Calculated properties

formula, symmetry, system, theory, remark, magnetocrystalline anisotropy energy per unit film area (positive for an easy axis) [mJ/m²]
Ba2CoN2, I4/mmm, "(001) surface, 19.0 Å film", DFT-PBEsol, doubtful, 0.246